(10-10)-oriented Sc4IrCu2Al surface [R-3m, no. 166], 4.0-Å-thick slab
functional: PBEsol
density of states within about 0.2 eV of the Fermi level: 1.058 states/eV per atom

InFe3Ir4O14 [R-3m, no. 166]
functional: PBEsol
remark: not the ground state
volume: 11 Å³/atom